DFT results

formula  symmetry  case  functional  remark  result  observed
CaMgTe2  P4/mmm, tetragonal  -  vdW-DF3-opt2  -  average volume per atom 29.2 Å³ per atom  -
Li3Mg2BiO6  C2/m, monoclinic  -  HSE06 hybrid DFT  -  lowest zone-centre optic mode frequency (negative when imaginary) 130.7 cm⁻¹  -
BiGaO3  Cm, monoclinic  under biaxial strain of +2% in the (001) plane  r2SCAN meta-GGA  -  strain energy per atom 6.143 meV/atom; mean biaxial stress (tension positive) 3.692 GPa  -
MoNiCu  I4mm, tetragonal  -  HISS  without LO-TO splitting  ω_max(Γ) 258 cm⁻¹  -
NaTaN2  R-3m, rhombohedral  under 7.5 GPa  WC  -  theoretical direct band gap 1.907 eV  -
LuHAt2  P63/mmc, hexagonal  -  rVV10  -  theoretical direct band gap 2.583 eV  -
A15 Nb3Sn  Pm-3n  -  HSE06 hybrid DFT  -  mean density of states in a window of roughly ±0.2 eV centred on EF 1.241 states/eV per atom  -
MoRh2Zn  P4/mmm, tetragonal  -  vdW-DF-cx  -  lowest zone-centre optic mode frequency (negative when imaginary) 135.1 cm⁻¹  -
Sc4AlN5  Immm, orthorhombic  -  HSE06 hybrid DFT  -  theoretical band gap Eg 1.25 eV  -
NbRhSi  F-43m, cubic  -  DFT-LDA  -  c44 102.9 GPa; νH 0.325; longitudinal acoustic velocity (polycrystalline average) 6.540 km/s; isotropic aggregate VS 3.332 km/s; Debye temperature (elastic) 438.1 K  -
La6Al2O  Fm-3m  -0.75% uniaxial strain along [110]  r2SCAN meta-GGA  -  average volume per atom 28.7 Å³ per atom  -
magnesium telluromolybdate  P312, trigonal  -  LDA+U  -  c13 64.32 GPa; c33 151.7 GPa; c44 59.64 GPa; νH 0.297; longitudinal acoustic velocity (polycrystalline average) 6.241 km/s; isotropic aggregate VS 3.354 km/s  -
In7AlSb8  R3m, rhombohedral  -  DFT (PBEsol)  -  shear modulus (VRH average) 21.25 GPa; Hill Young's modulus EH 54.87 GPa; c11 75.93 GPa; c12 29.93 GPa; c13 25.28 GPa; c33 80.98 GPa  -
Sn2SiSe6  R-3  on the lattice of Sn2GeSe6  HSE06+D3(BJ)  -  theoretical direct band gap 1.317 eV  -
YScAu2Ge2  P3m1, trigonal  +1.6% (0001) biaxial strain, out-of-plane dimension fixed  r2SCAN meta-GGA  -  average nearest-neighbour interatomic distance 2.744 Å; shortest bond length from Sc to its first coordination sphere 2.889 Å; first-shell Sc bond distance (max.) 3.586 Å  -
Ca6Mg2O  Fm-3m, cubic  -  DFT-LDA  -  average volume per atom 27.6 Å³ per atom  -
In2Ga5Sb7  R3m, rhombohedral  -  r2SCAN meta-GGA  -  average volume per atom 30.7 Å³ per atom  -
Ta2Mo5  I4/mmm, tetragonal  -  PET-MAD-S 1.6 (machine-learned potential)  without LO-TO splitting  ω_max(Γ) 226 cm⁻¹  -
Lu2S2Te  Immm, orthorhombic  in the Sc2S2Te lattice  HSE06 hybrid DFT  -  average nearest-neighbour interatomic distance 2.627 Å; ⟨d⟩ from the Lu site to its 6 NNs 2.699 Å  -
Ta8MnMo  P-1  -  LAK  -  mean density of states in a window of roughly ±0.4 eV centred on EF 0.815 states/eV per atom  -
ZnHgS2  Pmn21, orthorhombic  under biaxial strain of +1.5% in the (001) plane  HSE06 hybrid DFT  -  lattice parameter a 4.072 Å; unit cell dimension b 7.118 Å; cell length c 6.661 Å; mass density 5.679 g/cm^3; average nearest-neighbour interatomic distance 2.420 Å; shortest bond length from Zn to its first coordination sphere 2.389 Å  -
Na2MoBr6  R-3  -  DFT-LDA  -  mean density of states in a window of roughly ±0.2 eV centred on EF 0.618 states/eV per atom; degree of spin polarisation around EF 100 %; maximum spin magnetic moment on a single atom 1.611 μ_B  -
CaN2Cl2  C2/m, monoclinic  -  rVV10  -  theoretical direct band gap 5.501 eV  -
beta-beryllia  -  ε_[100] = +3%, uniaxial  r2SCAN meta-GGA  without LO-TO splitting  ω_max(Γ) 989 cm⁻¹  unstrained BeO (bromellite, P63mc): highest zone-centre phonon = 1097 cm⁻¹ (Raman)
L-Mg2NF  -  -  DFT-LDA  -  theoretical direct band gap 2.298 eV  -
Pt5Au  P4/mmm, tetragonal  -  LDA+SOC  -  theoretical band gap Eg 0.00 eV  -
Ag3SF  R3, rhombohedral  -  AK13  -  conduction-band effective mass 0.38 mₑ  -
zinc-blende magnesium selenide  F-43m, cubic  -  MN12-L  -  theoretical direct band gap 3.335 eV  band gap = 4.0 eV (zincblende)
CdY2Ag  P4/mmm, tetragonal  -  rSCAN  -  theoretical band gap Eg 0.00 eV  -
SnGe4C  I-4m2, tetragonal  under 1 GPa  PET-OMat-S (machine-learned potential)  -  lowest zone-centre optic mode frequency (negative when imaginary) 52.23 cm⁻¹  -
Pb2ZnO2I2  C2/m, monoclinic  -  r2SCAN meta-GGA  -  theoretical direct band gap 2.820 eV  -
Hg4ZnSSe4  R3m, rhombohedral  -  MACE-MPA-0 (machine-learned potential)  -  B0 43 GPa  -